First-principles data

Formula & Symmetry & System & Theory & net spin magnetisation per cell [μ_B] & Maximum local spin moment [μ_B] \\
\hline
Mg2BiVO6 & Cmcm & chlorine-for-oxygen substitution (4-fold site), on 1 of 24 sublattice sites & BEEF-vdW & 1 & 0.410 \\